Computed values

Task: estimate the harmonic transition-state theory on rev-vdW-DF2 result for cyclo[CCCH2CH2CCCH2CH2]* → cyclo[CCCH2CH2CCCH2CH]* + H* on Ir(211) (remark: this method missed its lab check on barriers).
Answer: log10 of the forward rate constant in s⁻¹ (200 °C) 8.1, log10 of the forward rate constant in s⁻¹ (300 °C) 9.0, log10 of the forward rate constant in s⁻¹ (400 °C) 9.6 and log10 of the backward rate constant in s⁻¹ (300 °C, per site at unit coverages) 3.7

Task: estimate the harmonic transition-state theory on optB88-vdW//rev-vdW-DF2 result for the reaction MoOCl4* → MoOCl3* + Cl* on Mo(110) (remark: the same calculation in rev-vdW-DF2 missed its lab check on barriers; the saddle has no imaginary mode on a rigid slab; it probably has a faster way to split; the saddle is mainly another motion than the bond's breaking).
Answer: log10 of the forward rate constant in s⁻¹ (200 °C) 12.3, log10 of the forward rate constant in s⁻¹ (300 °C) 12.3, log10 of the forward rate constant in s⁻¹ (400 °C) 12.3, log10 of the backward rate constant in s⁻¹ (300 °C, per site at unit coverages) 3.3 and log10 of the reaction probability per collision from the gas (300 °C) 0.0

Task: estimate the harmonic transition-state theory on RPBE//rev-vdW-DF2 result for the reaction Ru(EtCp)2* + O* → Ru(cyclo[C(CHCH3)CHCHCHCH])(EtCp)* + OH* on Ru(0001) precovered with 5.0 O per nm² (periodic surface cell of 1.59 square nanometres) (remark: no saddle, and the path may rise further; may be too fast, as any rise to the separated fragments isn't counted).
Answer: log10 of the forward rate constant in s⁻¹ (200 °C, per site at unit coverages) -1.1, log10 of the forward rate constant in s⁻¹ (300 °C, per site at unit coverages) 1.3 and log10 of the forward rate constant in s⁻¹ (400 °C, per site at unit coverages) 3.1

Q: What does harmonic transition-state theory on optB88-vdW//rev-vdW-DF2 give for the reaction Rh(MeCp)(chd)* → Rh(cyclo[C(CH2)CHCHCHCH])(chd)* + H* on Rh(211) (chd: 1,3-cyclohexadiene) (remark: the same calculation in rev-vdW-DF2 missed its lab check on barriers)?
A: The log10 of the forward rate constant in s⁻¹ (200 °C) is 8.1, the log10 of the forward rate constant in s⁻¹ (300 °C) is 8.9, the log10 of the forward rate constant in s⁻¹ (400 °C) is 9.5 and the log10 of the reaction probability per collision from the gas (300 °C) is 0.0.

Task: estimate the harmonic transition-state theory on RPBE//rev-vdW-DF2 result for the splitting of CHNH* into CH* and NH* on the Al3Ti(110) surface with aluminum as the outermost layer.
Answer: log10 of the forward rate constant in s⁻¹ (200 °C) 7.2, log10 of the forward rate constant in s⁻¹ (300 °C) 8.3, log10 of the forward rate constant in s⁻¹ (400 °C) 9.0 and log10 of the backward rate constant in s⁻¹ (300 °C, per site at unit coverages) -1.2